Simulation summary

We ran r2SCAN+rVV10 on C$_6$H$_7$NO$_3$ [P2$_1$/m] (remark: doubtful) and found that its hole effective mass (harmonic mean over directions) is 2.488 m₀. When C5 Fe1 O5 [C2/c] is calculated with rVV10 (remark: doubtful), the hole effective mass (harmonic mean over directions) is 5.873 m₀. When triclinic CaGe$_2$O$_5$ is calculated with AM05, the hole effective mass (harmonic mean over directions) is 2.671 m₀. We ran vdW-DF-cx on Tl2PdF3Br [Amm2] (+6.75% shear strain between [001] and [100]) (remark: doubtful) and found that its hole effective mass (harmonic mean over directions) is 2.345 m₀. When InAl4As4Sb [I-4m2] is calculated with GGA-PBEsol, the hole effective mass (harmonic mean over directions) is 0.173 m₀, the isotropic shear modulus μ (Hill approximation) is 33.70 GPa, the polycrystalline Young's modulus (Hill) is 86.09 GPa, the c$_{11}$ is 116.9 GPa and the c$_{12}$ is 28.12 GPa. We ran LDA on β-silver gallate ((100) plane strained biaxially by +1%) (remark: doubtful: the gap is so narrow that the bands may be inverted) and found that its hole effective mass (harmonic mean over directions) is 4.308 m₀. When NaLiZnTe2 [I-4m2] is calculated with EV93 (remark: doubtful), the hole effective mass (harmonic mean over directions) is 0.556 m₀. We ran rVV10 on C6H4BrNO [P21] (at 2 GPa) (remark: doubtful: it relaxed to a cell whose proportions differ from the given one's by over 8%) and found that its hole effective mass (harmonic mean over directions) is 3.357 m₀. We ran GGA-PBEsol on Ga6 In1 N7 [R3m] and found that its hole effective mass (harmonic mean over directions) is 0.505 m₀. We ran GGA-PBEsol on O8 Si3 Ti1 [P2/m] (+1.5% (001) biaxial strain, out-of-plane dimension fixed) and found that its hole effective mass (harmonic mean over directions) is 1.538 m₀, its E$_{strained}$ − E$_{unstrained}$ is 7.641 meV/atom and its ⟨σ$_∥$⟩ (tension positive) is 9.558 GPa. When Ge1 In1 Te3 [R-3] is calculated with r2SCAN+D3(BJ) (remark: doubtful), the hole effective mass (harmonic mean over directions) is 0.537 m₀. We ran r2SCAN+D3(BJ)-ATM on C10H10Cl4N2Zn [P21/c] (remark: doubtful) and found that its hole effective mass (harmonic mean over directions) is 4.404 m₀. We ran r²SCAN on Ga2Al5P7 [R3m] (+1% uniaxial strain along [11-20]) and found that its hole effective mass (harmonic mean over directions) is 0.380 m₀, its E$_{strained}$ − E$_{unstrained}$ is 0.862 meV/atom and its uniaxial stress (tension positive) is 1.376 GPa. When C$_4$H$_8$N$_2$O$_3$ [P2$_1$] (at 3 GPa) is calculated with r2SCAN+D3(BJ) (remark: doubtful), the hole effective mass (harmonic mean over directions) is 2.081 m₀. When H1 P1 Rb1 [P1] (keeping the CsPH lattice) is calculated with BEEF-vdW (remark: doubtful), the hole effective mass (harmonic mean over directions) is 3.139 m₀. When BaRhO6I [P312] (at 15 GPa) is calculated with r²SCAN (remark: doubtful: two programs disagree under PBEsol), the hole effective mass (harmonic mean over directions) is 3.679 m₀.